Calculated properties

Within r2SCAN, La3Pt2AuIn3 (P-62m) is found to have a quadrupole coupling size (In) of 129 MHz and a highest NQR line (In) of 21.4 MHz.